Calculated properties

Compound  Space group  Theory  Atomic volume [Å3/atom]
Ta3WN4  P-6m2, No. 187  DFT (r2SCAN)  11